Formula; Space group; Functional; Result
trigonal Hf2N2Se; P-3m1, trigonal; r²SCAN; "mean force-constant self-term for Hf 296 N/m; mean force-constant self-term for N 261 N/m; mean force-constant self-term for Se 109 N/m"
C12H8FeMoN2O4; P21/m; r²SCAN+rVV10; "mean force-constant self-term for N 622 N/m; mean force-constant self-term for H 228 N/m; mean force-constant self-term for Fe 195 N/m; mean force-constant self-term for Mo 934 N/m; mean force-constant self-term for C 792 N/m; mean force-constant self-term for O 241 N/m"
YAuTe2; R3m; r²SCAN+rVV10; "mean force-constant self-term for Y 111 N/m; mean force-constant self-term for Au 76 N/m; mean force-constant self-term for Te 90 N/m"
monoclinic LiBaB3S6; Cc, monoclinic; r²SCAN; "mean force-constant self-term for Li 35 N/m; mean force-constant self-term for Ba 62 N/m; mean force-constant self-term for B 323 N/m; mean force-constant self-term for S 204 N/m"